Computed values

Task: estimate the HSE06-D3(BJ)//r2SCAN+rVV10 result for the etch step (*Si)2SiF2 + HCl(g) → (*Si)SiClF2 + *SiH (HCl breaking the Si-Si back bond; once the site has reacted with 1 F2) on F-covered Si(111) with one adatom bound to each topmost Si (1.15 nm² cell) (remark: r2SCAN+rVV10 missed its lab check on barriers; an adsorbed atom starts beneath the surface).
Answer: reaction barrier measured from the adsorbed initial state 1.66 eV, TS energy relative to isolated reactants 1.51 eV and ΔE‡_overall (maximum of Ej − Ei with state j after state i) 1.66 eV